Computed values

With r2SCAN, we obtain for Al$_3$In$_5$Ga$_2$As$_4$Sb$_6$ (space group Pm) a mixing enthalpy with respect to Cm In$_4$GaAs$_2$Sb$_3$ and Cm Al$_4$GaAs$_2$Sb$_3$ of 5.689 meV per atom.